Simulation summary

- substitutional S on the O site near the interface of amorphous HfO2 on monolayer WS2, 0.7 Å into the amorphous HfO2 from interface 1, at a site bonded to 2 Hf: r2SCAN+rVV10 (remark: one site in one model; a metastable level in HSE06; not converged with the cell's size; the same calculation in HSE06 missed its lab check) thermodynamic charge transition level ε(+2/+1) relative to the valence band maximum of monolayer WS2 0.80 eV